At the r²SCAN with HSE06 band edges level, Cl substituting for F (Cl_F) in α-CaF₂ (growth conditions chosen to minimise the dopant's formation energy, chemical potentials of -4.18 eV (Cl) and -6.36 eV (F) referenced to the elements) (remark: an unsure finite-size correction; not checked against measurements) shows a formation energy with Fermi level at valence band top (charge +4) of -2.58 eV and a formation energy with Fermi level at valence band top (charge +3) of -1.85 eV.
At the ωB97M-V/SMD//B3LYP-D4 level, the third transition state in the aqueous cleavage of the Si-O bond of Si(OH)3-OGa(OH)2(H2O) (a cluster model of a silicate of Ga) by HF (3 further explicit waters, etchant at 1 mol/L, associative path; at this point: Si-O breaks) shows a Si-O Wiberg bond order (bond to the leaving group) of 0.21, an intrinsic atomic orbital charge on the central Si of 1.96 e and an intrinsic atomic orbital charge on the leaving O of -0.87 e.
At the r²SCAN+rVV10 level, Hf(OMe)4 adsorbed on bare TiN(100) (0.86 intact molecules per nm²) shows a net Bader charge on the adsorbate of -0.45 e and a work function change on adsorption of -0.60 eV.
According to r²SCAN + Boltzmann transport with electron-phonon scattering, hexagonal LiPt (space group P6̄m2) (remark: this method missed its lab check) has a phonon-limited resistivity at 295 K (along a) of 3.31 μΩ cm, a phonon-limited resistivity at 295 K (along c) of 11.4 μΩ cm, a phonon-limited resistivity at 295 K (from the conductivity's mean over directions) of 4.33 μΩ cm and an electron mean free path at 295 K, as ρλ over the phonon-limited resistivity of 24.1 nm.